Calculated properties

[HSE06] monoclinic hafnium(IV) oxide, iridium interstitial (Ir_i), μ_tot(q = 0) = 1 μB, μ_tot(q = -1) = 0 μB, q = 0 in a metastable atomic configuration (remark: one charge is never the lowest (negative U); such energies were too low in their lab check): vertical PL energy, conduction band electron captured by the defect at q = 0 = 1.20 eV, vertical photoionisation energy for electron release from charge state -1 = 3.35 eV
[rev-vdW-DF2] the reaction SiBr* + H* → HBr* + Si* on Si-terminated tetragonal WSi2(112): length of the breaking Si-Br bond in the transition state = 3.27 Å, Br-H separation at the saddle point for the nascent bond = 1.73 Å, modulus of the imaginary harmonic frequency of the transition structure on a rigid slab = 180 cm⁻¹, transition-state net Bader charge of the adsorbate = -0.32 e, ZPE correction to the forward barrier = -0.13 eV
[harmonic transition-state theory on optB88-vdW//rev-vdW-DF2] loss of one O atom from adsorbed HCHO to the surface, forming CH2* and O*, on Si-terminated Mo5Si3(110) (remark: the same calculation in rev-vdW-DF2 missed its lab check on barriers): lg(k_fwd/s⁻¹) at 200 °C = 3.4, lg(k_fwd/s⁻¹) at 300 °C = 5.2, lg(k_fwd/s⁻¹) at 400 °C = 6.5, log10(k_rev/s⁻¹) at 300 °C, per site at unit coverages = -4.5, log10 of the reaction probability per gas-surface collision at 300 °C = 0.0
[PBEsol ΔSCF on r2SCAN+rVV10 geometries] H–Si(100)(2×1) with one Si–H bond per dimer atom, C atom (in C5H3F6O2; bonded to H and 2 C) of reacted hexafluoroacetylacetone (enol) (turned into C5H3F6O2 (with H from the slab, on Si)), surface coverage 0.85 nm⁻² (remark: not checked against measurements; other products may be lower): C 1s core-level shift relative to C bonded to H and 2 C in gas-phase Hhfac = -2.34 eV
[r2SCAN+rVV10] (101) surface of α-cristobalite SiO2 with Si-CH3 groups at a coverage of 4.9 nm⁻², C atom (in C4F6; bonded to 2 F and C) of reacted hexafluorobutadiene (turned into C5H3F6 (with CH3 from the slab, on Si)), surface coverage 0.61 nm⁻² (remark: other products may be lower): C-F bond length (min) = 1.31 Å, maximum C–F bond length = 1.32 Å, d(C–C) = 1.33 Å, z − z(top heavy atom of the adsorbate-free surface) = 0.9 Å
[RPBE ΔSCF on r2SCAN+rVV10 geometries] Ir(111) with a quarter monolayer of O adsorbed at fcc hollows in a (2×2) pattern, Cl atom (bonded to W, and to Ir of the surface; one of 2 alike) of intact adsorbed WCl5, surface coverage 0.98 nm⁻² (remark: not checked against measurements; a bond of the surface opens): ΔBE(Cl 2p3/2) vs. Cl bonded to H in HCl(g) (adsorbate-free surface work function Φ added) = -3.60 eV
[RPBE ΔSCF on r2SCAN+rVV10 geometries] clean (001) face of TiSi2 in the C54 structure, F atom (bonded to Ti of the surface) of reacted octafluorocyclobutane (split into F (on Ti), C4F5 (on Ti) and 2 × F (on Si and Ti)), surface coverage 0.64 nm⁻² (remark: its lab check passed, but had no case like this; the thin slab distorts; the surface is metastable, as it has a lower form; other products may be lower): BE(F 1s) relative to the Fermi edge with single-line experimental calibration = 683.54 eV
[ωB97M(2)//PBE0-D3(BJ)] gas-phase reaction Bi(NMe2)3 → BiH(NMe2)2 + MeN=CH2 (remark: not checked against measurements): one-step enthalpic barrier at 298 K = 211.8 kJ/mol
[rev-vdW-DF2] the reaction SiClN(CH3)2* → SiN(CH3)2* + Cl* on Si/Ti-terminated Ti5Si3(0001) (remark: the program warned about an electronic state): length of the breaking Si-Cl bond in the transition state = 5.13 Å, modulus of the imaginary harmonic frequency of the transition structure on a rigid slab = 55 cm⁻¹, transition-state net Bader charge of the adsorbate = -1.34 e, ZPE correction to the forward barrier = -0.02 eV
[PBEsol + defect scattering theory] Ru2Al3 in I4/mmm, cobalt replacing ruthenium (CoRu) (remark: not checked against measurements): direction-averaged residual resistivity per atomic percent in the dilute limit = 3.24 μΩ cm per at.%
[r2SCAN + T-matrix and Boltzmann transport] rutile tin(IV) oxide, antimony replacing tin (SbSn), charge state +1, free-carrier scattering neglected, defect concentration 1 × 10²⁰ cm⁻³, directionally averaged (remark: this method missed its lab check on dopants that give free carriers; the defect's scattering is probably a little low): phonon thermal conductivity at 300 K with defect-induced force-constant changes but no mass difference = 45.2 W/mK
[HSE06] beta-Si3N4 in P63/m, Ti on Si's site, in its lowest form at each charge (remark: not checked against measurements): algebraically smallest eigenvalue of Pij, the elastic dipole tensor, in the 0 charge state (positive if the crystal expands) = 7.7 eV, middle principal value of the elastic dipole tensor Pij at q = 0 (positive = expands the crystal) = 11.9 eV, largest principal value of the elastic dipole tensor in charge state 0 (positive for lattice expansion) = 14.2 eV
[HISS] wurtzite GaN in P63mc, Cd on Ga's site next to a vacancy of N, net spin 1 μB at charge +1 and 0 μB at charge 0 (remark: one charge is never the lowest (negative U); such barriers missed their lab check, and real ones can be far lower): electron capture barrier Eb (classical, CCD, initial charge state q = +1) = 1.12 eV, non-radiative electron-capture barrier by Marcus theory, starting from charge state +1 = 1.26 eV, Marcus-theory energy barrier to hole capture, initial charge 0 = 0.00 eV
[PBEsol on r2SCAN+rVV10 geometries] T-phase (P42/nmc) Hf0.5Zr0.5O2 (100) film with 8 layers of metal ions and vacuum on both sides, Miller indices referred to a 3.6 × 3.6 × 5.2 Å cell, alternating Hf and Zr planes, 2×1 supercell, clean surfaces (remark: not checked against measurements): E_rel of the parent crystal (reference: bulk monoclinic P21/c) = 106.7 meV per cation
[HSE06] La2Zn5Pb in Cmcm, geometry optimized at the r²SCAN level, axis convention a < c < b: Sharvin conductance per unit area through the (111) plane = 0.345 ×10¹⁵ S/m²
[transition-state theory on r2SCAN+rVV10] amorphous Al2O3 with 7.2 OH per nm², reaction [C2H3O2]* + Mo(MeCp)(CO)2(NO) → [C2H3O2]Mo(MeCp)(CO)(NO)* + CO (Mo(MeCp)(CO)2(NO) = dicarbonyl(methylcyclopentadienyl)(nitrosyl)molybdenum) at a full inhibitor layer of acetic acid (bound by AcOH + OH* → C2H3O2* + H2O; 5.4 per nm²), 1.11 nm² cell, gas at 10 Pa (remark: not checked against measurements; from a constrained structure, not a true saddle; one patch of a glass that a learned potential made; the reference layer relaxed to a lower form; the slab has a lower form; with estimated vibrations): Arrhenius activation energy Ea with the adsorbed state as initial state, T = 250 °C = 1.59 eV, log10 A (s⁻¹), reaction from the adsorbed state, 250 °C = 11.7, log k (base 10, k in s⁻¹) for the surface reaction from the adsorbed state at 250 °C = -3.6, common logarithm of the rate coefficient for the reverse process (per second) at 250 °C = 9.9, log10 of the reactive sticking coefficient at 250 °C = -15.8
[rev-vdW-DF2//r2SCAN+rVV10] bare Mo(110), reaction Mo(CO)6 → Mo(CO)5* + CO* at a full inhibitor layer of 1,3-dimethylimidazol-2-ylidene (bound by IMe → C5H7N2* + ½ H2; 2.6 per nm²), 1.54 nm² cell (remark: not checked against measurements; an unconfirmed saddle; the inhibitors move aside, over an unknown barrier): ETS − E(separated reactants) = 1.18 eV, activation barrier from the adsorbed state = 1.63 eV, ETS(inhibited) − ETS(uninhibited), each at its best site = 5.80 eV
[r2SCAN on HSE06 geometries] InGaZnO4 (indium gallium zinc oxide) in P2/m, manganese replacing gallium (MnGa), Ga and Zn ordered in rows, charge +2, spin 1, about Cs symmetry, nucleus: O with 1 Mn at 1.67 Å and 2 Zn at 2.12 Å, 1.67 Å from the atom with the most spin (remark: in a test radical the isotropic part was over 25% off the all-electron value): ¹⁷O Fermi contact term = -4.79 MHz, ¹⁷O dipolar hyperfine coupling T (A∥ = a_iso + 2T) = -12.1 MHz
[r2SCAN+rVV10] hydroxylated m-ZrO2(-111) with 4.5 × 10¹⁴ bridging OH/cm², reaction aniline → NHPh* + H* (by N-H scission), A = 1.33 nm² per cell (remark: this method missed its lab check on barriers): ETS − E(separated reactants) = -0.73 eV
[PBEsol + Boltzmann transport with a constant mean free path] L12 scandium trialuminide, r2SCAN-relaxed structure (remark: not checked against measurements): transverse ordinary magnetoresistance Δρ/ρ0 (three-axis mean, B × mean free path = 100 T·nm) = 0.48 %, transverse ordinary magnetoresistance Δρ/ρ0 (three-axis mean, B × mean free path = 1000 T·nm) = 18 %, three-axis-averaged longitudinal orbital magnetoresistance at Bλ = 100 T·nm = 0.32 %, three-axis-averaged longitudinal orbital magnetoresistance at Bλ = 1000 T·nm = 12 %
[r2SCAN] O at the (11-24)[1-100] symmetric tilt grain boundary in hcp Ru, substituting for Ru 1.3 Å from the boundary plane, one solute atom per 0.65 nm² (remark: this method missed its lab check; the solute relaxes over 1 Å off that site): solute segregation energy, referenced to an interstitial site in bulk Ru (negative values favour segregation) = -0.27 eV
[r2SCAN+rVV10] Mg-doped monoclinic ZrO2 (P21/c) with Mg on 6.25% of cation sites and charge-compensating vacancies on 3.12% of O sites, epitaxially strained to the (001) plane of the polar phase at +2% biaxial strain, in its own lowest-energy orientation, single Zr30Mg2O62 SQS (remark: not checked against measurements): smallest pseudocubic lattice constant = 5.141 Å, intermediate-length cell edge in the pseudocubic setting = 5.168 Å, longest pseudocubic axis = 5.344 Å
[ωB97M-V//ωB97X-D3(BJ)] the gas-phase ligand exchange Ru(C2H5)Cp(CO)2 + Al(CH3)2Cl → RuCpCl(CO)2 + Al(C2H5)(CH3)2 (remark: not checked against measurements): enthalpy barrier at 298 K with respect to the free reactants on the singlet potential energy surface = 107.7 kJ/mol
[transition-state theory on r2SCAN+rVV10 with PBEsol's prefactor] Ni/Ti(0001) (single adatom) (remark: this method missed its lab check on barriers): hopping rate per path in the easiest direction at 25 °C = 3.2e+10 s⁻¹, hopping rate per path in the easiest direction at 100 °C = 7.9e+10 s⁻¹
[HSE06] wz-ZnO:Li,Al with 16.7% Li and 16.7% Al as percentages of all cation sites, zero stress, one Zn32Li8Al8O48 special quasirandom structure (SQS) (remark: this method missed its lab check): calculated energy band gap (counting any defect levels) = 2.6 eV
[B3LYP-D4/C-PCM] third transition state in the aqueous cleavage of the Si-Si bond of SiH2(OH)-Si(SiH3)(GeH3)2 (a cluster model of SiGe) by F⁻, 3 further explicit waters, etchant at 1 mol/L, associative path; at this point: H transfer: Si-Si bond distance (bond to the leaving group) = 4.137 Å, imaginary frequency magnitude = 1076 cm⁻¹
[r2SCAN + SOC] Pd7Ga3 in C2/m, r2SCAN structure, axes b < c < a: Fermi velocity averaged over the Fermi surface = 5.71 ×10⁵ m/s
[r2SCAN+rVV10] HBr/AlN(10-10) (3.2 molecules nm⁻² adsorbed on the clean surface), reaction HBr(g) → HBr(surface, split or whole), surface area of 0.93 nm² per cell (remark: not checked against measurements): mean differential reaction energy over the range from zero to this coverage = -3.58 eV, average reaction energy from 2.2 per nm² to this coverage = -3.31 eV
[CCSD(T)//ωB97X-D3(BJ)] gaseous TiMe3, name: trimethyltitanium (remark: not checked against measurements): vertical IE = 7.36 eV, AIE = 6.91 eV
[optB88-vdW//rev-vdW-DF2] *SiCl(CH3)2 → *Si(CH3)2 + *Cl over Ni(111) (remark: not checked against measurements): reaction energy for separately adsorbed reactants and products = -0.35 eV
[PBEsol on HSE06 geometries] 4H-SiC in P63mc, Ga on Si's site, 4H polytype, charge 0, spin 1/2, on the hexagonal site of Si, about C1 symmetry, nucleus: C with 4 Si at 1.89 to 1.91 Å, 2.98 Å from the atom with the most spin: ¹³C isotropic hyperfine parameter a_iso = 3.81 MHz, ¹³C anisotropic hyperfine parameter b (A∥ = a + 2b) = 6.02 MHz, spin density integrated over the atom's Voronoi cell = 0.055 electrons
[HISS] an O vacancy near the interface of amorphous HfO2 on amorphous InGaZn4O7, 1.8 Å into the amorphous HfO2 from interface 2, at a site bonded to 3 Hf (remark: one site in one model; shallow levels aren't counted; the defect moves or rebonds away from this site; a lower structure may be missing): stable charge state across the a-InGaZn4O7 band gap = 2 e